Simulation summary

Sc₂Co₃Pt intermetallic (R3̄m, rhombohedral), neutral Sc monovacancy (V_Sc), periodic cell with 24 atoms by GGA-PBEsol => density of states within about 0.4 eV of the Fermi energy 1.071 states/eV per atom, spin polarization P close to the Fermi level -35.59 %, net μ_spin per cell 11.78 Bohr magnetons, largest local spin magnetic moment μ_spin 1.272 Bohr magnetons
vanadium molybdenum silicide (V₂MoSi) (Ama2, orthorhombic), (1 1 0) facet, film thickness 9.6 Å by GGA-PBEsol => density of states within about 0.2 eV of the Fermi energy 0.962 states/eV per atom